* rocksalt barium monotelluride: r²SCAN+rVV10 G 18.7 GPa, tensile modulus 47 GPa